Computed values

According to r²SCAN, D022 VPt3 in I4/mmm ((110)-layered antiferromagnetic order) has a density of states within about 0.4 eV of the Fermi level of 0.828 states/eV per atom and a largest spin moment on one atom of 1.301 μB. When VPt3 (phase not stated) is measured, the ordered moment is 1 μB (for V, 1.7 K, atomically ordered).

According to WC, monoclinic Sn2Cu5S7 in C2 (+2.4% biaxial strain parallel to (100)) has a density of states within about 0.4 eV of the Fermi level of 0.369 states/eV per atom, an energy relative to the unstrained cell of 6.177 meV/atom and a mean in-plane stress, positive in tension of 2.090 GPa.

At the r²SCAN+D3(BJ)-ATM level, orthorhombic RhIn2 in Pnma shows a density of states within about 0.4 eV of the Fermi level of 0.340 states/eV per atom and an energy relative to the Fm-3m structure of -12.12 meV/atom.

At the r²SCAN level, Ti6VCrMn8 in I4/mmm shows a density of states within about 0.4 eV of the Fermi level of 0.910 states/eV per atom.

According to PBEsol, Ti4MoGeSi2 in Imm2 has a density of states within about 0.4 eV of the Fermi level of 0.682 states/eV per atom.

According to rev-vdW-DF2, trigonal Zr3S2Se2Te2 in P3m1 (P3m1 configuration, 16% heteroatomic pairs) has a density of states within about 0.4 eV of the Fermi level of 0.578 states/eV per atom.

According to rSCAN, BaTa7O9 in P4/mmm has a density of states within about 0.4 eV of the Fermi level of 0.190 states/eV per atom.

According to SOGGA11, rhombohedral La2FeHgO6 in R-3 (R-3 configuration, 57% heteroatomic pairs) (remark: doubtful) has a density of states within about 0.4 eV of the Fermi level of 0.405 states/eV per atom, a spin polarisation near the Fermi level of -91.63 % and a largest spin moment on one atom of 1.726 μB.

At the PBEsol level, monoclinic Hf5Zr3Pt2Cu2 in Cm (at 1.5 gigapascals) shows a density of states within about 0.4 eV of the Fermi level of 0.662 states/eV per atom.

At the GAM level, YLuCu2Si2 in P-6m2 (on the lattice of LuScCu2Si2) shows a density of states within about 0.4 eV of the Fermi level of 0.371 states/eV per atom.

At the r²SCAN level, monoclinic La4IrO7 in C2/m (-1.5% uniaxial strain parallel to [010]) shows a density of states within about 0.4 eV of the Fermi level of 0.158 states/eV per atom, an energy relative to the unstrained cell of 2.805 meV/atom and a uniaxial stress, positive in tension of -3.723 GPa.

At the mBEEF level, tetragonal Sr2TiRuO6 in P4/mmm (P4/mmm configuration, 33% heteroatomic pairs) shows a density of states within about 0.4 eV of the Fermi level of 0.343 states/eV per atom.